DFT results

| Crystal | Symmetry | Method | Cell volume per atom [Å^3/atom] |
|---|---|---|---|
| FeIrSi2 | P4/mmm | mBEEF | 11.6 |